First-principles data

Q: What does r2SCAN + dilute-defect thermodynamics give for tungsten disilicide (space group I4/mmm, No. 139) (W excess of 0.2 at.%) (remark: this method missed its lab check on diffusion in compounds; a lower path may exist; uses lower magnetic states in which it wasn't relaxed; may not be converged with the cell's size)?
A: The Arrhenius activation energy of Dc for the W antisite-vacancy pair at 300 °C, including defect formation and migration is 3.47 eV and the Q_eff for c-axis diffusion via divacancies at 300 °C, E_f + Em is 10.62 eV.